Sc3TaO7 in C2221, electrons | HSE06 + SOC | thermoelectric power (TEP) at 600 K with doping of 1e+18 per cubic centimetre: -731 μV/K | thermoelectric power (TEP) at 600 K with doping of 1e+19 per cubic centimetre: -533 μV/K | thermoelectric power (TEP) at 600 K with doping of 1e+20 per cubic centimetre: -338 μV/K | thermoelectric power (TEP) at 600 K with doping of 1e+21 per cubic centimetre: -162 μV/K
pyrite-type silicon diphosphide, mobile holes (h⁺) | r2SCAN + SOC (remark: The undoped crystal's own electrons and holes change the coefficient by 10 μV/K or more up to 10²¹ per cm³ at 300 K, up to 10²¹ at 600 K and up to 10²¹ at 900 K, and the second set's often at heavier doping and lower temperature too. Those values hang on the overlap, and on giving electrons and holes the same relaxation time. r2SCAN can close a real gap. HSE06 gives these bands no gap) | thermoelectric power (TEP) at 600 K with doping of 1e+18 per cubic centimetre: 13 μV/K | thermoelectric power (TEP) at 600 K with doping of 1e+19 per cubic centimetre: 13 μV/K | thermoelectric power (TEP) at 600 K with doping of 1e+20 per cubic centimetre: 14 μV/K | thermoelectric power (TEP) at 600 K with doping of 1e+21 per cubic centimetre: 14 μV/K
BaCu4S3 in Cmcm, no. 63, free carriers (electrons) | HSE06 + SOC | thermoelectric power (TEP) at 600 K with doping of 1e+18 per cubic centimetre: -457 μV/K | thermoelectric power (TEP) at 600 K with doping of 1e+19 per cubic centimetre: -263 μV/K | thermoelectric power (TEP) at 600 K with doping of 1e+20 per cubic centimetre: -102 μV/K
ordered Ba1.5Sr0.5CaWO6 in P1, no. 1, mobile holes (h⁺) | r2SCAN + SOC | thermoelectric power (TEP) at 600 K with doping of 1e+18 per cubic centimetre: 823 μV/K | thermoelectric power (TEP) at 600 K with doping of 1e+19 per cubic centimetre: 625 μV/K | thermoelectric power (TEP) at 600 K with doping of 1e+20 per cubic centimetre: 426 μV/K | thermoelectric power (TEP) at 600 K with doping of 1e+21 per cubic centimetre: 228 μV/K
YVO4 in I41/amd, electrons | r2SCAN + SOC | thermoelectric power (TEP) at 600 K with doping of 1e+18 per cubic centimetre: -609 μV/K | thermoelectric power (TEP) at 600 K with doping of 1e+19 per cubic centimetre: -412 μV/K | thermoelectric power (TEP) at 600 K with doping of 1e+20 per cubic centimetre: -221 μV/K | thermoelectric power (TEP) at 600 K with doping of 1e+21 per cubic centimetre: -74 μV/K
AgO8V3 in P21/m, no. 11, mobile holes (h⁺) | HSE06 + SOC (remark: The holes are so heavy that they may hop rather than move in bands, which the calculation assumes) | thermoelectric power (TEP) at 600 K with doping of 1e+18 per cubic centimetre: 804 μV/K | thermoelectric power (TEP) at 600 K with doping of 1e+19 per cubic centimetre: 606 μV/K | thermoelectric power (TEP) at 600 K with doping of 1e+20 per cubic centimetre: 407 μV/K | thermoelectric power (TEP) at 600 K with doping of 1e+21 per cubic centimetre: 206 μV/K
RbZn4(BO3)3 in P2/c, holes | r2SCAN + SOC | thermoelectric power (TEP) at 600 K with doping of 1e+18 per cubic centimetre: 779 μV/K | thermoelectric power (TEP) at 600 K with doping of 1e+19 per cubic centimetre: 580 μV/K | thermoelectric power (TEP) at 600 K with doping of 1e+20 per cubic centimetre: 382 μV/K | thermoelectric power (TEP) at 600 K with doping of 1e+21 per cubic centimetre: 177 μV/K
Ag2Se3Si in Cc, no. 9, mobile holes (h⁺) | r2SCAN + SOC | thermoelectric power (TEP) at 600 K with doping of 1e+18 per cubic centimetre: 732 μV/K | thermoelectric power (TEP) at 600 K with doping of 1e+19 per cubic centimetre: 533 μV/K | thermoelectric power (TEP) at 600 K with doping of 1e+20 per cubic centimetre: 336 μV/K | thermoelectric power (TEP) at 600 K with doping of 1e+21 per cubic centimetre: 139 μV/K